Compound, System, Method, Remark, Result
"AlEt3 adsorbed on hydroxylated wurtzite ZnO(0001), with 5.6 bridging OH per nm²", "coverage 0.92 per nm², intact", r2SCAN+rVV10, "not checked against measurements; the slab has an unscreened polarization field; counts from the monomer, though the vapour can be largely dimers; at best metastable, as a reacted form is lower in r2SCAN+rVV10; a bond of the surface opens", Ead (negative values indicate attraction to the surface) -2.74 eV
WF6* on bixbyite Y2O3(111) fluorinated to 9.3 F per nm², "coverage 0.52 per nm², intact", RPBE-D3//r2SCAN+rVV10, not checked against measurements; one of several forms of this termination, Ead (negative values indicate attraction to the surface) -1.16 eV
"Ru(EtCp)2 adsorbed on Ge(100)-(2×1), with one OH and one H on each dimer, and every OH on the same side of the row", "coverage 0.78 per nm², intact", rev-vdW-DF2//r2SCAN+rVV10, not checked against measurements, Ead (negative values indicate attraction to the surface) -0.75 eV
"Si2H6 adsorbed on fluorinated β-Ga2O3(010), with 2.9 terminal F and 8.7 bridging F per nm²", "coverage 0.73 per nm², intact", RPBE-D3//r2SCAN+rVV10, "not checked against measurements; the surface is metastable, as it has a lower form; at best metastable, as a reacted form is lower in r2SCAN+rVV10", Ead (negative values indicate attraction to the surface) -0.62 eV
"Si3H8/Si-covered δ-Ni2Si(100) (b < a < c, Ni-terminated, 13.4 Si/nm²)", 1.05 nm² cell, rev-vdW-DF2, this method missed its lab check on clean surfaces, "adsorption energy, with more negative values meaning stronger binding -0.62 eV"
acetylacetonato complex Rh(acac)(CO)2 adsorbed on the (100) face of rhodium, acac: acetylacetonate, RPBE//rev-vdW-DF2, the same calculation in rev-vdW-DF2 missed its lab check, "adsorption energy, with more negative values meaning stronger binding -1.32 eV; reaction energy to form it from solid rhodium and gaseous CH4, H2O and H2 9.08 eV"
NH3 adsorbed on Al/Ni-terminated NiAl(110) precovered with 6.4 NH per nm², 0.94 nm² cell, RPBE//rev-vdW-DF2, the same calculation in rev-vdW-DF2 missed its lab check on clean surfaces; the surface itself rearranges, "adsorption energy, with more negative values meaning stronger binding -0.22 eV; E_ads − E_ads(clean surface), positive if weaker 0.26 eV"
Al(CH3)2Cl on Al/Co-terminated CoAl(110) in the presence of preadsorbed CH3 (6.6 × 10¹⁴ cm⁻²), 0.91 nm² cell, RPBE//rev-vdW-DF2, "the same calculation in rev-vdW-DF2 missed its lab check on clean surfaces; the layer rearranges into a higher form than its reference, and a lower one may exist; an adsorbed state may be short-lived", "adsorption energy, with more negative values meaning stronger binding 1.20 eV"
CH3CH2CH3 adsorbed on Al-terminated D023-ZrAl3(110), -, rev-vdW-DF2, this method missed its lab check, "adsorption energy, with more negative values meaning stronger binding -0.29 eV; formation energy w.r.t. CH4(g) + H2(g) 1.04 eV"
SiH2I2 adsorbed on Si-terminated PtSi(011) (axes b < a < c) precovered with 17.7 Pt per nm², 1.58 nm² cell, optB88-vdW//rev-vdW-DF2, the same calculation in rev-vdW-DF2 missed its lab check on clean surfaces; an adsorbed state may be short-lived; it may split as it lands, "adsorption energy, with more negative values meaning stronger binding -1.43 eV; E_ads − E_ads(clean surface), positive if weaker -0.76 eV"
SiH2Cl2 adsorbed on Si-terminated TaSi2(10-12) precovered with 9.2 Cl per nm², 1.53 nm² cell, optB88-vdW//rev-vdW-DF2, the same calculation in rev-vdW-DF2 missed its lab check on clean surfaces; the surface itself rearranges; the layer rearranges into a lower form than its reference; it may split as it lands; may include a further rebuilding of the surface; the layer is metastable, "adsorption energy, with more negative values meaning stronger binding -0.43 eV"
Si3H8 adsorbed on Si-terminated NbSi2(10-12) precovered with 9.1 Cl per nm², 1.53 nm² cell, rev-vdW-DF2, this method missed its lab check on clean surfaces; the surface itself rearranges; an adsorbed state may be short-lived; it may split as it lands; the layer has a lower arrangement that the search missed; the search may have missed a lower arrangement of the layer; may include a further rebuilding of the surface, "adsorption energy, with more negative values meaning stronger binding -0.50 eV"
Mo(CO)6 adsorbed on Si-terminated tetragonal MoSi2(112) precovered with 6.1 Cl per nm², 1.65 nm² cell, optB88-vdW//rev-vdW-DF2, the same calculation in rev-vdW-DF2 missed its lab check on clean surfaces; the surface itself rearranges; the search may have missed a lower arrangement of the layer; may include a further rebuilding of the surface, "adsorption energy, with more negative values meaning stronger binding -0.72 eV"
SiH3Cl* on Si-terminated tetragonal WSi2(112) with F* preadsorbed at 16.9 nm⁻², 1.24 nm² cell, r2SCAN+rVV10//rev-vdW-DF2, the same calculation in rev-vdW-DF2 missed its lab check on clean surfaces; the surface itself rearranges; the layer has a lower arrangement that the search missed; may include a further rebuilding of the surface, "adsorption energy, with more negative values meaning stronger binding -0.30 eV; E_ads − E_ads(clean surface), positive if weaker 0.05 eV"
Ni(EtCp)2 adsorbed on Al-terminated Ni2Al3(10-11), -, r2SCAN+rVV10//rev-vdW-DF2, the same calculation in rev-vdW-DF2 missed its lab check, "adsorption energy, with more negative values meaning stronger binding -1.79 eV; formation energy (reference species: Ni(s), CH4(g), H2(g)) 14.83 eV"
NH3 adsorbed on the Ru(0001) surface precovered with 5.9 × 10^14 C2H5/cm², 1.02 nm² cell, optB88-vdW//rev-vdW-DF2, the same calculation in rev-vdW-DF2 missed its lab check on clean surfaces, "adsorption energy, with more negative values meaning stronger binding -0.47 eV; E_ads − E_ads(clean surface), positive if weaker 0.70 eV"
methanol adsorbed on clean NiO(100), "coverage 0.73 per nm², intact", RPBE-D3//r2SCAN+rVV10, not checked against measurements; no Hubbard U, Ead (negative values indicate attraction to the surface) -0.65 eV
"SiI2(ads) on HfSi(210) (Si-term., b < c < a)", -, r2SCAN+rVV10//rev-vdW-DF2, the same calculation in rev-vdW-DF2 missed its lab check, "adsorption energy, with more negative values meaning stronger binding -3.43 eV; ΔE_form with HI, SiH4 and H2 gases as the energy reference -3.25 eV"
WCl5 adsorbed on amorphous HfO2 with 6.7 F per nm², "coverage 0.84 per nm², intact", rev-vdW-DF2//r2SCAN+rVV10, "not checked against measurements; one small patch, and a learned potential made the glass; the surface is metastable, as it has a lower form; a bond of the surface opens", Ead (negative values indicate attraction to the surface) -1.57 eV
"SiCl4/Mo3Si(110) (Si termination, CO precoverage 3.0 nm⁻²)", 1.35 nm² cell, r2SCAN+rVV10//rev-vdW-DF2, the same calculation in rev-vdW-DF2 missed its lab check on clean surfaces, "adsorption energy, with more negative values meaning stronger binding -0.51 eV; E_ads − E_ads(clean surface), positive if weaker -0.04 eV"
SiH3CH3 on Co/Si-terminated CoSi(100) in the presence of preadsorbed PF3 (4.3 × 10¹⁴ cm⁻²), 1.17 nm² cell, rev-vdW-DF2, this method missed its lab check on clean surfaces, "adsorption energy, with more negative values meaning stronger binding -1.12 eV"
"SiH3(NMe2) adsorbed on zinc-blende ZnS(110), with one H2S for each top Zn, a third of them split into SH and H", "coverage 0.82 per nm², intact", ωB97M-V//r2SCAN+rVV10, "not checked against measurements; the surface is metastable, as it has a lower form; at best metastable, as a reacted form is lower in r2SCAN+rVV10", Ead (negative values indicate attraction to the surface) -0.49 eV
adsorbed HBr on Si(111):OH with every surface Si site bearing one OH, "coverage 0.87 per nm², intact", rev-vdW-DF2//r2SCAN+rVV10, "not checked against measurements; an idealized termination; at best metastable, as a reacted form is lower in r2SCAN+rVV10", Ead (negative values indicate attraction to the surface) -0.21 eV
"trisilylamine adsorbed on hydroxylated bixbyite In2O3(111), with 3.4 bridging OH per nm²", "coverage 0.56 per nm², intact", HSE06-D3//r2SCAN+rVV10, "not checked against measurements; at best metastable, as a reacted form is lower in r2SCAN+rVV10; a bond of the surface opens", Ead (negative values indicate attraction to the surface) -1.77 eV
CH3CH(CH3)OH adsorbed on the Mo(110) surface precovered with 2.7 × 10^14 CH2CHCH2/cm², 1.12 nm² cell, optB88-vdW//rev-vdW-DF2, the same calculation in rev-vdW-DF2 missed its lab check on clean surfaces, "adsorption energy, with more negative values meaning stronger binding -0.82 eV; E_ads − E_ads(clean surface), positive if weaker 0.26 eV"
SiH2I2 adsorbed on Ru/Si-terminated CsCl-type RuSi(110) precovered with 5.1 I per nm², 0.97 nm² cell, optB88-vdW//rev-vdW-DF2, the same calculation in rev-vdW-DF2 missed its lab check on clean surfaces, "adsorption energy, with more negative values meaning stronger binding -0.61 eV"
"Si2Cl6 adsorbed on fluorinated rutile SnO2(110), with 4.7 terminal F and 4.7 bridging F per nm²", "coverage 0.78 per nm², intact", ωB97M-V//r2SCAN+rVV10, "not checked against measurements; depends on the slab's thickness; at best metastable, as a reacted form is lower in r2SCAN+rVV10", Ead (negative values indicate attraction to the surface) -0.68 eV
SiHMe3 adsorbed on bare GaAs(110), "coverage 0.74 per nm², intact", HSE06-D3//r2SCAN+rVV10, the same calculation in r2SCAN+rVV10 missed its lab check, Ead (negative values indicate attraction to the surface) -0.84 eV
H2 adsorbed on Al-terminated RuAl(100) precovered with 3.7 N(CH3)2 per nm², 1.07 nm² cell, RPBE//rev-vdW-DF2, the same calculation in rev-vdW-DF2 missed its lab check on clean surfaces; the layer rearranges into a lower form than its reference, "adsorption energy, with more negative values meaning stronger binding 0.02 eV; E_ads − E_ads(clean surface), positive if weaker 0.02 eV"
"Si3H8 on MnP-type RhSi(011) (axes b < a < c), Si termination, precovered with 8.8 Cl per nm²", 1.58 nm² cell, RPBE//rev-vdW-DF2, the same calculation in rev-vdW-DF2 missed its lab check on clean surfaces, "adsorption energy, with more negative values meaning stronger binding 0.97 eV"
Al(CH3)3 adsorbed on Al-terminated Al3Ta(110) precovered with 17.2 Al per nm², 1.4 nm² cell, r2SCAN+rVV10//rev-vdW-DF2, the same calculation in rev-vdW-DF2 missed its lab check on clean surfaces, "adsorption energy, with more negative values meaning stronger binding -0.72 eV"
ZrCl4 on the (101) surface of α-cristobalite SiO2 carrying 4.9 Cl atoms per nm², "coverage 0.61 per nm², intact", HSE06-D3//r2SCAN+rVV10, not checked against measurements, Ead (negative values indicate attraction to the surface) -0.52 eV